4H-SiC (P63mc), Mo on C's site, 4H polytype, hexagonal (h) C site, charge +2, Mo relaxed off the site, like an interstitial beside a vacancy
functional: HSE06 (partly with r2SCAN force constants) + T-matrix
remark: not checked against measurements; the defect's scattering is probably a little low; a charged defect's resonance can depend on the cell's size; from a small supercell, whose images affect the defect strongly
frequency of the lowest phonon-scattering resonance, sharp or broad, determined from scattering phase shifts: 3.3 THz

diamond (C), point defect Pt_C, charge +2
functional: r2SCAN + T-matrix
remark: not checked against measurements
frequency of the lowest phonon-scattering resonance, sharp or broad, determined from scattering phase shifts: 4.8 THz